| crystal | space group | case | method | remark | result |
|---|---|---|---|---|---|
| Ru₂PtCoAl₂(110) surface | No. 99 | 8.2 Å thick film | DFT-r2SCAN | doubtful: it includes the strain energy of another functional's geometry | surface energy per unit area 2.05 J m-2 |
| Co₂Ni | No. 164 | - | DFT (LDA) | doubtful: it includes the strain energy of another functional's geometry | formation enthalpy 0.01 eV atom⁻¹ |